{"compound": "ordered MgAl2.5In0.5", "space_group": "C222", "method": "PET-OMat-S (machine-learned potential)", "bulk modulus [GPa]": 57}
{"compound": "NbNi2Al3", "space_group": "P4/mmm", "method": "GAM", "bulk modulus [GPa]": 156}
{"compound": "In3Al2GaSb6", "space_group": "C2/m", "method": "DFT (PBEsol)", "bulk modulus [GPa]": 60}
{"compound": "Cs4Ca4SbPAs2", "space_group": "I4mm", "method": "PET-MAD-S 1.6 (machine-learned potential)", "bulk modulus [GPa]": 20}
{"compound": "NaAuPbTe2", "space_group": "P2/c", "method": "PET-MAD-S 1.6 (machine-learned potential)", "bulk modulus [GPa]": 26}
{"compound": "Cs4RbAgO2Te", "space_group": "P4/mmm", "method": "GAM", "bulk modulus [GPa]": 16}
{"compound": "Y2ZrCu3", "space_group": "P-3m1", "method": "PET-OMat-S (machine-learned potential)", "bulk modulus [GPa]": 80}
{"compound": "CaGa2As2", "space_group": "R-3m", "method": "DFT (r2SCAN)", "bulk modulus [GPa]": 63}
{"compound": "V2Pb", "space_group": "I4/mmm", "method": "DFT (PBEsol)", "bulk modulus [GPa]": 143}
{"compound": "BeCu2GeS4", "space_group": "I-42m", "method": "PET-OMAD-S (machine-learned potential)", "bulk modulus [GPa]": 87}
{"compound": "YRhCoP2", "space_group": "I-4m2", "method": "DFT (PBEsol)", "remark": "not the ground state", "bulk modulus [GPa]": 164}
{"compound": "WNbGe2Si2", "space_group": "Cm", "method": "DFT (PBEsol)", "bulk modulus [GPa]": 188}
{"compound": "MgHg2ZnTe4", "space_group": "P-4m2", "method": "DFT (PBEsol)", "bulk modulus [GPa]": 42}
{"compound": "calcium indium oxide (CaIn2O4)", "space_group": "Fd-3m", "method": "DFT (PBEsol)", "bulk modulus [GPa]": 131}
{"compound": "BaBi2O6", "space_group": "P-31m", "method": "DFT (PBEsol)", "bulk modulus [GPa]": 75}
{"compound": "HfNbSnC", "space_group": "P-3m1", "method": "SevenNet-l3i5 (machine-learned potential)", "bulk modulus [GPa]": 138}